Calculated properties

[r2SCAN meta-GGA] zeta′-Au5Sn (10-10), 7.4 Å film: density of states within about 0.2 eV of the Fermi energy = 0.398 states/eV per atom
[N12-SX] orthorhombic Ag2 Cs2 Hf1 Se4 (C222): calculated widest band gap in the vicinity of the Fermi level = 2.675 eV, calculated HOMO-LUMO gap = 2.675 eV
[GGA-PBEsol] A15 Nb3Si (Pm-3n), Bi substituting for Si, 1 in 16: density of states within about 0.4 eV of the Fermi energy = 1.029 states/eV per atom
[GGA-PBEsol] tetragonal lead titanium oxide, Ce at the Ti position, 1 in 8: cell length a = 3.893 Å, lattice parameter c = 4.392 Å, mean distance between the dopant and its 5 nearest neighbours = 2.169 Å, per-atom volume change ΔV/V_0 = 4.794 %
[GGA-PBEsol] NiBiSe (P213), neutral Bi-on-Ni antisite, 24-atom cell: density of states within about 0.4 eV of the Fermi energy = 0.435 states/eV per atom
[r²SCAN+SOC] hexagonal Au2 Ca1 In1 (10-10) (P6_3/mmc), 12.2 Å film (remark: doubtful: it includes the strain energy of another functional's geometry): E_surf = 1.1 J m⁻²
[HISS] BaPtZn (P-6m2), (11-20) surface, 17.5 Å film: calculated bandgap = 0.0 eV
[HSE06 hybrid DFT] rhombohedral Rh3 Si1 Zr2 (R-3m), neutral N interstitial, 24-atom cell, from the pure elements (remark: doubtful: it includes the strain energy of another functional's geometry): ΔE_f = 0.0 eV